Calculated properties

| Crystal | Symmetry | Theory | Remark | Mixing energy relative to GaSb and InSb in the F-43m structure [meV per atom] |
|---|---|---|---|---|
| CuAu-ordered InGaSb₂ | - | HSEsol | doubtful: it includes the strain energy of another functional's geometry | 17.80 |
| cubic Ga3 In1 Sb4 | P-43m, No. 215 | r²SCAN | - | 15.11 |